DFT results

AgCuSe2 in P2_1/c, No. 14
functional: r2SCAN+rVV10
net spin moment: 0.0 μB per atom

(1 0 -1)-oriented C3Te2Y6 surface in C2/m, No. 12
functional: r2SCAN
surface energy γ: 0.7 J m-2

Ti2Zr in P6/mmm, No. 191
functional: r2SCAN
shear modulus: 50 GPa
tensile modulus: 128 GPa

(1 0 -1)-oriented CrF7MgRa surface in P2_1/c, No. 14, no spin
functional: r2SCAN+U
remark: perhaps lowered by a distortion
surface energy γ: 0.6 J m-2

Ni5Sc in P6/mmm, No. 191
functional: r2SCAN
net spin moment: 0.3 μB per atom

CsS2Sb in P2_1/c, No. 14
functional: r2SCAN with independent particles and HSE06's gap
Abbe number Vd: 8.0
spread in the absorption edge across light polarizations: 0.16 eV
IPA optical dielectric constant: 5.80
theoretical maximum solar cell efficiency for a film 500 nm thick: 6.0 %
optical absorption coefficient α at 589 nm: 0.00 per μm

(01-15)-oriented C3OTi4 surface in R-3m, No. 166
functional: r2SCAN
work function Φ: 3.7 eV

(1 3 0)-oriented Hg2In4Rb surface in Cmmm, No. 65
functional: r2SCAN+rVV10
surface energy γ: 0.5 J m-2

Be2CuGaSe4 in I-42m, No. 121
functional: AMSET without the carriers' screening of phonons (r2SCAN's bands fitted to HSE06's, with spin-orbit coupling)
POP share of the total hole scattering rate at 600 K (pure crystal): 97 %
best-to-worst-axis S²σ ratio at 600 K from AMSET, at the hole concentration that maximises the best-axis S²σ: 1.3
maximum p-type power factor along the best axis at 600 K from AMSET: 16.4 μW/(cm K²)
hole conductivity σp from AMSET (10¹⁹ holes/cm³, 600 K): 32 S/cm
μp from AMSET at 600 K and 10¹⁹ holes/cm³: 20 cm2/V·s

Pr2Pt3Si5 in Ibam, No. 72
functional: r2SCAN
volume per atom: 18 Å3/atom

LaCu4Al in Cmmm, (110) surface
functional: r2SCAN
surface energy γ: 1.3 J m-2

Ca3Ga3O12Sn2 in Ia-3d, No. 230
functional: r2SCAN
remark: the magnetic order is undecided
largest atom-resolved magnetic moment: 0.08 μ_B
magnetisation μ0M: 0.05 T
abs(P(EF)): 94 %
ferromagnetic stabilization energy relative to the lowest competing magnetic order: 3 meV per magnetic atom

stannite Cu2SiTe4Zn
functional: r2SCAN
κL along a at 300 K (BTE, r2SCAN): 9.25 W/mK
κL along b at 300 K (r2SCAN, phonon BTE): 9.25 W/mK
κL,c(300 K) from DFT (r2SCAN) + phonon BTE: 7.32 W/mK
phonon MFP at 50% of cumulative κL at 300 K from the Boltzmann transport equation with r2SCAN: 143.9 nm
isotope-pure κph at T = 300 K, averaged over directions (BTE, r2SCAN): 8.83 W/mK
relative weight of four-phonon processes in the scattering of heat-conducting phonons at 300 K (r2SCAN Boltzmann transport): 15.0 %

CrVO4-type InPO4 in Cmcm
functional: B3LYP
remark: without LO-TO splitting
maximum zone-center phonon frequency (no LO-TO splitting): 1153 cm-1

Ca2VN3 in C2/c, (010) surface
functional: r2SCAN
surface energy γ: 0.9 J m-2

(1 1 3)-oriented Ga16Pd3Y4 surface in P4/mmm, No. 123
functional: r2SCAN
surface energy γ: 1.1 J m-2

Sc3Hf2N4 in P-3m1
functional: r2SCAN, from the optical spectrum
plasma frequency ωp of the free electrons: 3.08 eV

(0 0 1)-oriented Fe3ScSi2 surface in Pmmn, No. 59
functional: r2SCAN
surface energy γ: 2.0 J m-2

Fe3Ni5 in Cmmm, No. 65
functional: r2SCAN
volume per atom: 11 Å3/atom

CuPZr4 in P4/mcc, No. 124
functional: PBEsol
net spin moment: 0.0 μB per atom

Ba2IrO6Rb in P2_1/c, No. 14
functional: r2SCAN
formation enthalpy: -1.9 eV atom⁻¹

(1 0 0)-oriented Cd3MgS4 surface in P-43m, No. 215
functional: r2SCAN+rVV10
surface energy γ: 0.8 J m-2

(10-10)-oriented AgO2Sc surface in P6_3/mmc, No. 194
functional: r2SCAN
VBM depth below vacuum: 5.5 eV

sodium chromium pyrophosphate in C2, No. 5
functional: r2SCAN+U
volume per atom: 11 Å3/atom